Calculated properties

compound, space group, system, functional, remark, result
Ba₃ZnP₂O, "P4/mmm, tetragonal", at 3 GPa, evGW@r²SCAN, -, calculated Eg 1.39 eV
AuAgZn₂, "Fm-3m, cubic", -, PBEsol, -, bulk modulus K 129 GPa
AuBiS, "P1, triclinic", -, r2SCAN, doubtful: the cell's symmetry or starting geometry may have kept it from a lower structure, E_form -0.01 eV per atom
ZrTeS₂, "Pm, monoclinic", +2% biaxial strain in the (001) plane, r²SCAN+D3(BJ), -, length of lattice vector a 5.593 Å; unit cell dimension b 3.834 Å; cell length c 9.256 Å; density ρ 4.767 g/cm3; mean NN distance 2.479 Å; d_min(S–first shell) 2.059 Å